Computed values

Within DFT-LDA, B2NP in R3m (+1% equibiaxial strain in (0001)) is found to have a relative change in the (0001) interplanar spacing of -0.249 %.

Ba2HfO6Pb in P4/mmm (-2.4% axial strain in the [001] direction) was studied in r2SCAN meta-GGA, where its average volume per atom equals 14.9 Å3/atom.